First-principles data

* BiPTa2O4S4 (Cm): PBEsol mean first-shell distance at the S site 2.362 Å
* GaAlS3 (Cm): PBEsol mean first-shell distance at the S site 2.373 Å